Er₃Si₅ on AlAs(110)
functional: r²SCAN
interfacial energy: 0.36 J/m²

Hf on CdS(000-1)
functional: r²SCAN
interfacial energy: -1.29 J/m²